Calculated properties

We ran DFT-r2SCAN on the (1 1 0) surface of Nb₂MoNi in P4/mmm (4.5 Å thick layer) and found that its average nearest-neighbor distance is 2.513 Å, its geometric slab thickness excluding atomic radii is 2.198 Å and its separation of the closest pair of atoms is 2.492 Å. When the (0 1 0) surface of La₂RhGa in P2₁/m (7.8 Å thick layer) is calculated with DFT-r2SCAN, the average nearest-neighbor distance is 2.649 Å, the geometric slab thickness excluding atomic radii is 5.922 Å and the separation of the closest pair of atoms is 2.522 Å. We ran DFT-r2SCAN on the (0 0 1) surface of Ti₂Sn in Pnma (12.8 Å thick layer) and found that its average nearest-neighbor distance is 2.812 Å, its geometric slab thickness excluding atomic radii is 11.58 Å and its separation of the closest pair of atoms is 2.733 Å. When the (1 1 0) surface of AuNiSb in F4̄3m (6.4 Å thick layer) is calculated with DFT-r2SCAN, the average nearest-neighbor distance is 2.569 Å, the geometric slab thickness excluding atomic radii is 4.318 Å and the separation of the closest pair of atoms is 2.535 Å.